We ran GGA-PBEsol on PbAg2S2 in P-3m1 and found that its Voigt–Reuss–Hill shear modulus is 21.74 GPa, its E_Hill is 59.18 GPa, its elastic tensor component C11 is 100.1 GPa, its elastic tensor component C12 is 58.32 GPa, its elastic tensor component C13 is 55.81 GPa and its elastic tensor component C33 is 98.64 GPa.